Computed values

1. Sr4MgZnSb4 in Cm: HSE06 (remark: doubtful: it includes the strain energy of another functional's geometry) enthalpy of mixing ΔH_mix from the Cmc21 end members Sr2MgSb2 and Sr2ZnSb2 2.414 meV per atom